Computed values

Mn4CsCl9 [No. 88] by r²SCAN+U+rVV10 => me* (DOS) 9.2 m_0, effective density of states in the conduction band at room temperature 7e+20 cm⁻³, energy of the next same-spin conduction band above the lowest conduction band 0.00 eV, effective mass (holes) 20 m_0, valence-band density-of-states effective mass 14 m_0, valence band effective density of states Nv at room temperature 1.3e+21 cm⁻³
Rb2TlSbF6 [R3] by r²SCAN shifted to the HSE06 gap+SOC => static refractive index n(0) 1.64, high-frequency dielectric constant ε∞ 2.69, refractive index at 589 nm 1.67, long-wavelength birefringence 0.026, 589 nm birefringence 0.031, νd 30
ZnNi3Sc3 [No. 63] by r2SCAN meta-GGA => imaginary dielectric function ε2 (interband only) at 0.5 eV 66, imaginary dielectric function ε2 (interband only) at 0.75 eV 50, imaginary dielectric function ε2 (interband only) at 1 eV 42, imaginary dielectric function ε2 (interband only) at 1.25 eV 33, imaginary dielectric function ε2 (interband only) at 1.5 eV 23, imaginary dielectric function ε2 (interband only) at 2 eV 18
La2NSe [No. 166] by r2SCAN meta-GGA => average net Bader charge per La atom 1.62 e, average net Bader charge per N atom -1.88 e, average net Bader charge per Se atom -1.37 e
InPd4Ba2As3 [No. 115] by r2SCAN meta-GGA => dip position in the reflection spectrum 470 nm, R at the reflectance dip 24 %
Pt5ZnTe [P4/mmm] by r2SCAN meta-GGA => imaginary dielectric function ε2 (interband only) at 3 eV 13, imaginary dielectric function ε2 (interband only) at 5 eV 5.8
LaPtGe3 [P2/m] by r2SCAN meta-GGA => electric field gradient Vzz at La 2.58 ×10²¹ V/m², EFG asymmetry (La) 0.71, magnitude of the La quadrupole coupling constant 12.9 MHz, max. NQR freq. (La) 2.61 MHz
CrCo2NaF8 [No. 65] by r²SCAN+U => hole effective mass along the a axis 7.1 m_0, hole mass along the b-axis 35 m_0
SnS2 [P63/mmc] by r²SCAN+SOC => valence-band spin splitting 0.00 meV, k-linear spin-splitting coefficient of the valence band 0.00 eV Å, spin-orbit-induced spin splitting in the conduction band 0.00 meV, spin-splitting strength α in the conduction band 0.00 eV Å
Mo9Tl2S11 [No. 148] by r2SCAN meta-GGA => DOS at the Fermi level 0.38 per eV per atom
PaSr2Cs3O6 [No. 12] by r2SCAN meta-GGA => hole effective mass mh* at 2° from the (001) normal 1.9 m_0, hole band mass in a direction inclined at 2° to [100] 4.2 m_0, hole mass along the b-axis 4.4 m_0
CsNa3Sr4Cl12 [Im-3] by r²SCAN+rVV10 => electric field gradient Vzz at Cs 0.00 ×10²¹ V/m², electric field gradient Vzz at Na 1.75 ×10²¹ V/m², EFG asymmetry (Na) 0.17, magnitude of the Na quadrupole coupling constant 4.41 MHz, max. NQR freq. (Na) 2.21 MHz, electric field gradient Vzz at Sr 0.46 ×10²¹ V/m²